Simulation summary

According to DFT-r2SCAN, Y on the Ga site in ZnInGaO4 [R3m] (ordered cell, neutral defect) has a displacement of Y from the lattice site of 0.05 Å.

At the DFT-r2SCAN level, Y on the Ge site in rutile GeO2 (net charge -1 e) shows a displacement of Y from the lattice site of 0.00 Å.

According to DFT-r2SCAN, Y on the Hf site in m-HfO2 (net charge -1 e) has a displacement of Y from the lattice site of 0.04 Å.